Q: What does r2SCAN+rVV10 give for Al3BiTe6 [No. 12]?
A: The bulk modulus is 28 GPa.